G0W0@ωB97X-D3(BJ)//ωB97X-D3(BJ) run on gaseous AsH2Cl, name: chloroarsine (remark: not checked against measurements) finished: E_B of occupied level 6 (numbered from the HOMO, degenerate levels grouped) = 20.5 eV, E_B of occupied level 7 (numbered from the HOMO, degenerate levels grouped) = 25.4 eV